Calculated properties

## LiBiWO₆ (Imma)
r²SCAN+rVV10 results
hole eff. mass (directional harmonic avg.): 5.345 m_e

## ordered EuIn₀.₅Al₁.₅ (R3̄m)
MACE-MPA-0 (machine-learned potential) results
heat of formation: -0.40 eV atom⁻¹